DFT results

* Nb3S3TeSe2, 2D form: PBEsol (remark: doubtful) workfunction 5.35 eV
* In2Al5 (R-3m), (11-20) surface plane, 7.7 Å slab: PBE workfunction 3.85 eV